DFT results

Compound  Symmetry  Case  Theory  Result
Mn2TiS4  Cm  -1.6% biaxial strain in the (001) plane  WC  magnetic moment per atom 1.23 Bohr magnetons per atom
NbTe4  P4/mcc  +1.5% biaxial strain in the (100) plane, other dimensions held  PBEsol+DMFT  largest paramagnetic-state d-shell local moment at long times 0.103 μ_B; largest instantaneous d-shell magnetic moment 1.746 μ_B; effective mass enhancement 1.068